With LDA, we obtain for a nanosheet of ZrSnS$_{4}$ a VBM depth below vacuum of 6.63 eV.

With r²SCAN+SOC, we obtain for MoSiC$_{2}$ [P3m1, No. 156] a formation energy per atom of 0.21 eV/atom.

Calculations on RbKAl2Br8 [Cmmm] with HSE06+D3(BJ) yield a computed VBM–CBM gap of 3.38 eV.

Calculations on Fe$_{2}$OF$_{3}$ [Pmn2$_{1}$, No. 31] with PBEsol (remark: not the ground state; doubtful: it includes the strain energy of another functional's geometry) yield an energy per atom referenced to the Amm2 structure of -4.56 meV per atom.

Calculations on Pt3NiGe2Si2 [Pm] with PBE yield an average DOS within approximately ±0.2 eV of the Fermi level of 0.302 states/eV per atom.

With MEAM (force field), we obtain for fluorite-type platinum dialuminide [Fm$\bar{3}$m, No. 225] (-2% biaxial strain in the (001) plane) a strain-induced change in total energy of -33.65 meV per atom and an average in-plane normal stress (+ tensile, − compressive) of 9.386 GPa.

Calculations on silicon disulfide (SiS$_{2}$) [Pa$\bar{3}$, No. 205] with LDA (remark: doubtful: it includes the strain energy of another functional's geometry) yield an energy per atom referenced to the Ibam structure of 327.9 meV per atom.

With r²SCAN, we obtain for ordered Sn$_{0.25}$Ge$_{0.25}$Si$_{0.5}$O$_{2}$ [C2, No. 5] (+1.6% uniaxial strain along [100], other dimensions held) a computed VBM–CBM gap of 4.11 eV.

With PBE+D3(BJ), we obtain for ordered WS$_{1.5}$Te$_{0.5}$ [Pmc2$_{1}$, No. 26] (-2.4% uniaxial strain along [100]) an atomic volume of 18.9 Å³ per atom.

With PBEsol, we obtain for CSi$_{4}$ [R3m, No. 160] a calculated density of 2.631 g/cm³, an average distance from each atom to its closest neighbor of 2.081 Å, a unit cell dimension a of 3.482 Å, a unit-cell edge length c of 44.83 Å and a mean bond length between the C site and its 4 nearest neighbours of 2.038 Å.

With vdW-DF-C09, we obtain for WZrSe$_{4}$ [P3m1, No. 156] an average DOS within approximately ±0.2 eV of the Fermi level of 0.337 states/eV per atom.

Calculations on Zr$_{4}$Co$_{7}$Ge$_{6}$ [Im$\bar{3}$m, No. 229] (+1.6% biaxial strain in the (001) plane) with PET-OMat-S (machine-learned potential) yield a strain-induced change in total energy of 6.578 meV per atom and an average in-plane normal stress (+ tensile, − compressive) of 4.468 GPa.